4H-SiC (P63mc) with Ti on 1.56% of the Si sites (7.6×10²⁰ cm⁻³), periodic array of neutral dopants, site beside 4 C (quasi-cubic), at the undoped r2SCAN lattice, site symmetry 3m, no spin-orbit coupling | HSE06 on r2SCAN geometries (remark: not checked against measurements) | theoretical band gap of the undoped host 3.136 eV
monoclinic hafnium oxide, La_Hf–Zr_Hf center, μ_tot(q = +1) = 2 μB, μ_tot(q = 0) = 1 μB | DD-r2SCAN (remark: the host also self-traps holes; from an extrapolated curve; such barriers missed their lab check, and real ones can be far lower) | classical capture barrier from the configuration-coordinate curves (hole capture at charge 0) 0.03 eV | Marcus capture barrier (hole capture at charge 0) 0.06 eV
NiI2 on Al-terminated NiAl(100) | detailed balance with unit sticking on rev-vdW-DF2 (remark: this method missed its lab check on binding energies) | log10 of the desorption rate constant in s⁻¹ (200 °C) -40.4 | log10 of the desorption rate constant in s⁻¹ (300 °C) -30.3 | log10 of the desorption rate constant in s⁻¹ (400 °C) -23.3
OH adsorbed on chlorinated α-Al2O3(0001), with 5.1 terminal Cl and 5.1 bridging OH per nm², undissociated, 0.73 molecules/nm² | r2SCAN+rVV10 | shortest bond from adsorbate O to surface Al 1.77 Å | largest change in O-H bond length on adsorption -0.009 Å